DFT results

r2SCAN gives the Zn 2p XPS peak of red ZnP2 (reference: zinc, in space group 194) a core-level binding energy referenced to the VBM of 1021.15 eV, a XPS chemical shift of -0.65 eV, an initial-state contribution to the core-level shift of -1.19 eV and a core-level shift due to final-state effects of 0.55 eV.